{"compound": "the reaction RhCl(PF3)2* → RhCl(PF3)* + PF3* on Rh(111) precovered with 11.4 Al per nm²", "system": "1.57 nm² cell", "method": "harmonic transition-state theory on rev-vdW-DF2", "remark": "this method missed its lab check on clean surfaces' barriers; the surface itself rearranges; counts from the reactant's rearranged layer; the top may be too high, as its layer is in a higher form than the reactant's; the search may have missed a lower arrangement of the layer; may be too fast, as any rise to the separated fragments isn't counted", "base-10 logarithm of the reactive sticking coefficient at 300 °C": 0.0}
{"compound": "monoclinic hafnium oxide", "space_group": "P2_1/c", "system": "W(Hf)–H(i) pair, charge +1, spin 1, about C1 symmetry, nucleus: Hf with 7 O at 2.04 to 2.25 Å, 3.36 Å from the atom with the most spin, the higher in isotropic coupling's size of 2 such", "method": "DD-PBE0 on HSE06 geometries", "spin density integrated over the atom's Voronoi cell [electrons]": 0.005}
{"compound": "amorphous Ga-Zn-O with Ga:Zn = 1:2", "system": "O atom (neighbours Zn at 1.83 Å (which has 3 O), Zn at 1.90 Å (4 O), Zn at 1.98 Å (4 O); 2.98 Å from the defect) at an O vacancy (charge +2; the missing O was bonded to 4 Zn; nearest metals Zn at 1.9 Å, Zn at 2.1 Å, Zn at 2.4 Å, Zn at 3.0 Å and Zn at 3.3 Å), 1 eV broadening, energy scale calibrated to ZnO's measured peak", "method": "r²SCAN with half a core hole", "remark": "such values missed their lab check; a learned potential made the glass", "O K-edge absorption onset at a cross section of 0.25 Mb [eV]": 531.09, "O K-edge XAS intensity-weighted average energy (IWAE, 528–548 eV) [eV]": 538.90, "O K-edge XAS peak position (1st of 4 peaks) [eV]": 534.2, "O K-edge XAS peak position (peak 2 of 4) [eV]": 536.1, "E_peak (O K-edge absorption, peak 3 of 4) [eV]": 541.9, "location of the 4th of 4 maxima in the O K-edge absorption cross-section [eV]": 546.0}
{"compound": "ferroelectric LiNbO3", "space_group": "R3c", "system": "Pd on Li's site", "method": "HSE06", "remark": "less sure for a partly filled d or f shell; the host's gap is unsure", "E(+3/+1) - E_VBM [eV]": 2.44, "E_CBM - E(+3/+1) [eV]": 2.69, "E(+1/0) - E_VBM [eV]": 3.49, "donor ionization energy (+1/0) [eV]": 1.64, "acceptor ionization energy (0/−1) [eV]": 3.81, "E_CBM - E(0/−1) [eV]": 1.32}
{"compound": "bare Ir(111)", "system": "C atom (bonded to 3 H and N) of intact adsorbed HNEtMe, coverage 0.98 per nm²", "method": "PBEsol ΔSCF on r²SCAN+rVV10 geometries", "remark": "its lab check passed, but had no case like this", "C 1s core-level binding energy (CLBE, Fermi-level reference, aligned to one measured peak) [eV]": 285.29}
{"compound": "reaction CH3NC* → CH3N* + C* on Sc/Si-terminated ScSi(010) (axes c < a < b)", "method": "rev-vdW-DF2", "remark": "not checked against measurements", "reaction energy with each species adsorbed separately [eV]": 0.56}
{"compound": "aluminum nitride (AlN)", "system": "C(N)–C(N) pair, charge +1, spin 1/2, about Cs symmetry, nucleus: Al with 2 N at 1.82 Å and 2 C at 1.87 to 1.97 Å, 1.87 Å from the atom with the most spin", "method": "r²SCAN on HSE06 geometries", "remark": "this charge is never the stable one; the isotropic part lacks core polarization", "²⁷Al Fermi contact coupling A_iso [MHz]": -15.3, "²⁷Al anisotropic hyperfine constant b (A∥ = a + 2b) [MHz]": -0.92}
{"compound": "Mn substituting for Al at the coincidence interface of Al3Sc(111) with N-terminated WC-type TaN(0001)", "system": "one solute atom per 0.87 nm², matched at 1:4 surface cells, rotated by 0°, TaN strained by -1.6% and -1.6%", "method": "RPBE", "remark": "the same calculation in r2SCAN missed its lab check; an idealized interface, with no sites tried inside the TaN; the conductor would break within itself first; the fracture surfaces are metastable", "Rice-Wang embrittlement energy per solute atom, signed negative for embrittlers and positive for cohesion enhancers, solute ending up on the Al3Sc fracture surface [eV]": 0.35}
{"compound": "CH4 on α-quartz SiO2(10-10) hydroxylated with 7.6 vicinal ≡Si–OH per nm²", "system": "coverage 0.76 per nm², intact", "method": "rev-vdW-DF2//r²SCAN+rVV10", "remark": "the same calculation in r2SCAN+rVV10 missed its lab check", "adsorption energy, defined as E(adsorbate/surface) − E(surface) − E(free adsorbate) [eV]": -0.11}
{"compound": "gas-phase dissociation Sc(NH2)(OEt)2 → Sc(NH2)(OEt) + OEt", "method": "PBE0-D3(BJ)//ωB97X-D3(BJ)", "remark": "not checked against measurements; a structure keeps a stray imaginary mode", "bond dissociation energy at 0 K [eV]": 4.78}
{"compound": "ordered Hf0.5Zr0.5O2", "space_group": "P2_1", "system": "Br(O) defect, an ordered alloy, on the 2a site with 2 Zr + 1 Hf + 1 O neighbours at a mean 2.21 Å", "method": "DD-RSH-CAM", "remark": "the carriers may be the host's own; a charge may not be stable; this method missed its lab check on levels", "E_ZPL (hole capture, initial charge 0) [eV]": 5.66, "relaxation energy E_rel (hole capture, initial charge 0) [eV]": 0.80, "mean phonon energy ħω for hole capture at q = 0 [meV]": 71, "lower limit of the Huang-Rhys parameter for hole capture at q = 0": 11.2, "classical barrier for nonradiative hole capture in charge state 0 [eV]": 7.37, "PL band maximum ħω_max for radiative capture of a VBM hole in charge state 0 [eV]": 4.86}
{"compound": "bilayer GaSe (parallel, AbbA BccB → AbbA CaaC sliding)", "system": "at -4% biaxial strain, sites lettered from the bottom, anions in capitals", "method": "optB86b-vdW", "remark": "the same calculation in r2SCAN+rVV10 missed its lab check; sensitive to the choice of valence shells", "domain wall width w_shear (FK model) [nm]": 4.78}
{"compound": "a single Ta adatom at a close-packed step of fcc Co(100)", "method": "transition-state theory on RPBE", "remark": "the same calculation in r2SCAN+rVV10 missed its lab check on barriers; the adatom is metastable, as it's lower once it enters or rearranges the surface", "terrace hopping rate per path at 25 °C [s⁻¹]": 0.28, "terrace hopping rate per path at 100 °C [s⁻¹]": 100, "terrace hopping rate per path at 250 °C [s⁻¹]": 86000, "terrace hopping rate per path at 400 °C [s⁻¹]": 3.6e+06}
{"compound": "amorphous In-Zn-O with In:Zn = 2:1", "system": "O atom (bonded to 3 In and 1 Zn; 2.82 Å from the defect) at an O vacancy (charge +2; the missing O was bonded to 3 In and 1 Zn; nearest metals In at 2.0 Å, Zn at 2.4 Å, In at 2.5 Å, In at 2.6 Å and Zn at 3.2 Å)", "method": "r²SCAN", "remark": "not checked against measurements; a learned potential made the glass; without the cell's charged background, about 0.2 eV higher per unit of positive charge; with the core hole its sign may differ", "initial-state O 1s core-level binding energy shift relative to the O average in the defect-free film [eV]": 0.07, "O 1s binding energy shift in the initial-state approximation, relative to the same atom without the defect [eV]": 0.33}
{"compound": "aqueous oxidation of the Si-Si bond of SiH(OSiH3)2-SiH3 (a cluster model of silicon's native oxide) by ClO⁻", "system": "3 further explicit waters, etchant at 1 mol/L, multistep oxidation", "method": "PBE0-D3(BJ)/SMD//B3LYP-D4", "remark": "this method missed its lab check; only the oxidant's O transfer was searched, and its Cl transfer may be much faster", "activation free energy at 25 °C (largest rise from the reactants or any earlier minimum) [kJ mol⁻¹]": 40.4, "base-10 logarithm of the per-bond Eyring rate in s⁻¹ at 25 °C and an etchant concentration of 1 mol L⁻¹": 5.7}
{"compound": "isolated Zr(ads) at step B (triangular microfacet) of Al(111)", "method": "transition-state theory on PBEsol with r²SCAN+rVV10's prefactor", "remark": "the same calculation in r2SCAN+rVV10 missed its lab check on barriers; the search for paths was incomplete; a lower site may have been missed; the adatom is metastable, as it's lower once it enters or rearranges the surface; a saddle lies slightly off the traced path", "step-down hop rate per path at 25 °C [s⁻¹]": 3.9e-05, "step-down hop rate per path at 100 °C [s⁻¹]": 0.088, "step-down hop rate per path at 250 °C [s⁻¹]": 600, "step-down hop rate per path at 400 °C [s⁻¹]": 79000}
{"compound": "cubic ruthenium monosilicide (RuSi)", "space_group": "Pm-3m", "system": "vacancy-assisted vanadium migration, on Ru's site, paired with a vacancy of Ru", "method": "RPBE on r²SCAN geometries", "remark": "not checked against measurements", "solute–vacancy binding energy (positive = attractive) [eV]": -0.05}
{"compound": "germanium (Ge)", "system": "Pd(Ge) defect, net spin 0 μB at charge 0 and 1 μB at charge -1", "method": "HISS + one-dimensional multiphonon theory with HSE06 coupling", "remark": "the spin is unsure; the carrier changes its orbital on the way; from an extrapolated curve; other routes probably dominate; such values missed their lab check badly, and real capture can be far faster", "σn (direct multiphonon, 300 K, q = 0) [cm²]": 3.7e-22}
{"compound": "gallium phosphide (GaP)", "system": "V(P)–H(i) pair, charge +1, spin 1/2, about Cs symmetry, nucleus: P with 4 Ga at 2.34 to 2.36 Å, 2.34 Å from the atom with the most spin", "method": "PBEsol on HSE06 geometries", "remark": "this charge is never the stable one", "spin density integrated over the atom's Voronoi cell [electrons]": 0.061}
{"compound": "thallium-doped GaSb (F-43m) with a dopant concentration of 5.5×10²⁰ atoms/cm³ (3.12% of the gallium replaced)", "system": "periodic array of neutral dopants, at the undoped r2SCAN+rVV10 lattice, no spin-orbit coupling", "method": "r²SCAN", "remark": "not checked against measurements", "calculated host bandgap before doping [eV]": 0.506, "calculated lowest unoccupied minus highest occupied band energy in the doped supercell over the k-point set [eV]": 0.478}
{"compound": "CH3 adsorbed on Al-terminated RuAl(100) with 3.1 Cp groups per nm² adsorbed beforehand", "system": "1.61 nm² cell", "method": "r²SCAN+rVV10//rev-vdW-DF2", "remark": "the same calculation in rev-vdW-DF2 missed its lab check on clean surfaces; the clean surface's cell may differ in width", "change in adsorbate binding energy from the clean surface (positive = weakened, negative = strengthened) [eV]": 0.29}
{"compound": "adsorbate-free Cu(100) surface", "system": "ordered monolayer of the alcohol C10H5F17O (R-OH → RO* + ½ H2, R = 1H,1H,2H,2H-perfluorodecyl), 3.16 molecules per nm², 1 per cell", "method": "r²SCAN+rVV10 on rev-vdW-DF2 geometries", "remark": "this kind of calculation missed its lab check; such changes were mostly too negative", "work function difference (coated minus uncoated) [eV]": 0.50}
{"compound": "the second intermediate in the aqueous cleavage of the Ga-As bond of Ga(OH)2(H2O)-AsH2 (a cluster model of GaAs) by HF", "system": "4 further explicit waters, etchant at 1 mol/L, a path on which the metal first binds the new group; at this point: with the bond whole and a new group other than water on the metal", "method": "ωB97M-V/SMD//B3LYP-D4", "Ga–As(leaving group) Wiberg bond index": 0.43, "net atomic charge of the gallium centre from intrinsic atomic orbitals [e]": 1.27, "IAO partial charge of the leaving arsenic atom [e]": 0.29, "new-bond Ga–F Wiberg index": 0.55}
{"compound": "beta-Ga2O3", "space_group": "C2/m", "system": "C on O's site next to a vacancy of O, charge -1, spin 1/2, on the O site with 3 Ga at a mean 1.91 Å and the O site with 4 Ga at a mean 2.01 Å, about Cs symmetry, nucleus: C with 4 Ga at 1.93 to 1.96 Å, part of the defect, 4.1 Å from the atom with the most spin", "method": "DD-PBE0 on HSE06 geometries", "remark": "this charge is never the stable one", "isotropic ¹³C hyperfine coupling constant [MHz]": 33.3, "axial component b of the carbon-13 hyperfine tensor (A∥ = a + 2b) [MHz]": 5.03, "spin density integrated over the atom's Voronoi cell [electrons]": 0.052}